DFT results

Within rev-vdW-DF2, 2% biaxially tensile-strained free-standing ML 2H-WS2 containing one P_S defect is found to have a charge state with the lowest formation energy at midgap EF of -1 e.

Within rev-vdW-DF2, Sb_Hf in free-standing monolayer 1T-HfS2 is found to have a charge state with the lowest formation energy at midgap EF of -1 e.

Within HSE06, CH group replacing one Se atom in a suspended 1T-HfSe2 monolayer (remark: a charge is only barely stable) is found to have a charge state with the lowest formation energy at midgap EF of -1 e, a most positive stable charge state of 1 e and a most negative stable charge state of -1 e.

Within r²SCAN+rVV10, interstitial Ti inside the layer of free-standing monolayer TiS3 is found to have a charge state with the lowest formation energy at midgap EF of 1 e.

Within rev-vdW-DF2, the Ni adatom at the S surface of suspended single-layer Janus 2H-WSSe is found to have a charge state with the lowest formation energy at midgap EF of 0.00 e.

Within HSE06, adsorbed Pd atom (Pd_ad) on free-standing monolayer 1T-ZrSe2 is found to have a charge state with the lowest formation energy at midgap EF of 0.00 e and an only stable charge state q of 0.00 e.

Zinc in an interstitial position in c-BN (each chemical potential set to the energy per atom of the pure element) was studied in rev-vdW-DF2 with HSE06 band edges (remark: a lower state may be missing; the guest may have taken a host atom's site; not converged with the cell's size; not checked against measurements), where its ground-state defect charge for EF − EV = Eg/2 equals 0.00 e.

(CH)_Se in free-standing monolayer GaSe was studied in rev-vdW-DF2, where its charge state with the lowest formation energy at midgap EF equals -1 e.

intralayer Ru interstitial in free-standing monolayer 2H-WSe2 was studied in rev-vdW-DF2, where its charge state with the lowest formation energy at midgap EF equals 0.00 e.

Ni/β-antimonene (adatom on a free-standing monolayer) was studied in dielectric-dependent range-separated hybrid r²SCAN, where its charge state with the lowest formation energy at midgap EF equals 0.00 e, its most positive stable charge state equals 1 e and its most negative stable charge state equals -1 e.

the adsorbed K atom on suspended single-layer penta-PdSe2 was studied in r²SCAN+rVV10, where its charge state with the lowest formation energy at midgap EF equals 1 e.

Within r²SCAN+rVV10, adsorbed Pt atom (Pt_ad) on free-standing monolayer 1T-ZrS2 is found to have a charge state with the lowest formation energy at midgap EF of 0.00 e.